Computed values

Compound, Space group, Theory, Volume [Å^3/atom]
CuGe₂O₅, P1̄, r²SCAN, 10.3
In₄PAsBiSb, Pm, PET-MAD-S 1.6 (machine-learned potential), 31.6